DFT results

Task: estimate the r2SCAN+U result for cubic MnGeF<sub>6</sub> [Fm-3m].
Answer: ρ 3.38 g/cm³

Task: estimate the r²SCAN result for tetragonal In<sub>2</sub>Au<sub>2</sub>La [I4/mmm].
Answer: elastic stiffness constant C<sub>11</sub> 109 GPa, elastic stiffness constant C<sub>12</sub> 70.0 GPa, elastic stiffness constant C<sub>13</sub> 79.0 GPa, elastic stiffness constant C<sub>33</sub> 122 GPa, elastic stiffness constant C<sub>44</sub> 29.5 GPa and elastic stiffness constant C<sub>66</sub> 30.4 GPa